Computed values

rev-vdW-DF2 predicts that (CH3)2NNH2* → N(CH3)2* + NH2* on NH-precovered Mo(110) (10.7 NH/nm²) (surface cell area 1.12 nm²) (remark: this method missed its lab check on clean surfaces' barriers; further bonds break past the saddle) has an Ea from the adsorbed reactant of 0.73 eV.
PBEsol on rescaled r2SCAN geometries predicts that the Ti_Ru + N_i defect complex in Ru (ruthenium metal) (P63/mmc) (96-site supercell, pair separation 4.29 Å, 1 common host neighbor, N coordinated by 6 Ru) (remark: not checked against measurements; may not be converged with the k-mesh) has a binding energy (positive for attraction) of -0.007 eV.